Simulation summary

r2SCAN predicts that the Zn_Ni defect (12-fold site) in Ni7As2Te (I4/mmm) (14.3% Zn doping) has a lattice constant a of 3.964 Å, a lattice constant c of 17.32 Å, a mean distance from the doped site to its 12 nearest neighbours of 2.689 Å and a change in volume per atom of 4.282 %.